Q: What does r2SCAN give for Pb7S6Se2Sn (P2/m) (ε_biax = +3% in the (100) plane)?
A: The atomic volume is 28.2 A^3/atom.

Q: What does PBEsol give for Pb2NiO3F (P4/nmm) (remark: doubtful: the cells may be in different spin or electronic states, so their differences needn't come from the stated change)?
A: The density of states within about 0.4 eV of the Fermi energy is 0.250 states/eV per atom and the spin polarisation near the Fermi level is -0.27 %.

Q: What does Stillinger-Weber (force field) give for Cd5SSe5Zn (P3m1)?
A: The frequency of the lowest Γ-point optical mode (negative values denote imaginary frequencies) is 35.52 cm^-1.

Q: What does BEEF-vdW give for CrSe2Te4W2 (P3m1) (alternating spin-up and spin-down (0001) planes)?
A: The calculated band gap E_g is 0.00 eV.

Q: What does r2SCAN give for As2BaHfO8 (P-3m1)?
A: The orientationally averaged effective hole mass (harmonic average) is 1.977 m_e and the median of the energy distribution of optical transitions is 10.34 eV.

Task: estimate the PBEsol result for CsScMnI6 (P312).
Answer: calculated band gap E_g 1.64 eV

Q: What does r2SCAN give for CuInO5Sc2 (P3m1) (pressurized to 6 GPa)?
A: The a-axis lattice constant is 3.231 Å, the unit-cell edge length c is 11.50 Å, the crystallographic density D_x is 5.563 g/cm^3, the average nearest-neighbor distance is 2.078 Å, the minimum first-shell distance around O is 1.961 Å and the distance from oxygen to the furthest atom in its first coordination sphere is 2.388 Å.

Q: What does r2SCAN give for Co7Ni2 (Immm) (keeping the Ni2Cu7 lattice)?
A: The net magnetic moment μ is 1.61 μ_B/atom.